First-principles data

We ran r²SCAN+rVV10 on monoclinic SnScKS3 [P2_1/m] and found that its formation energy from the elements is -1.5 eV atom⁻¹. We ran r2SCAN meta-GGA on hexagonal Sc14Pb2N10S3 [P-6m2] and found that its formation energy from the elements is -1.9 eV atom⁻¹. We ran r2SCAN meta-GGA on monoclinic TcIn31O31N [Cm] and found that its formation energy from the elements is -1.5 eV atom⁻¹. When orthorhombic SnCdLi2Te4 [Pmn2_1] is calculated with r²SCAN+rVV10, the formation energy from the elements is -0.6 eV atom⁻¹. We ran r²SCAN+rVV10 on hexagonal Nb2Ti2S5 [P6_3/mmc] and found that its formation energy from the elements is -1.5 eV atom⁻¹. We ran r2SCAN meta-GGA on monoclinic Al4BeB2O10 [Pc] (treated as non-magnetic) and found that its formation energy from the elements is -3.0 eV atom⁻¹. We ran r2SCAN meta-GGA on triclinic Lu8O11 [P1] and found that its formation energy from the elements is -3.7 eV atom⁻¹. We ran r2SCAN meta-GGA on rhombohedral Hg2Ta3C2 [R-3m] and found that its formation energy from the elements is -0.4 eV atom⁻¹.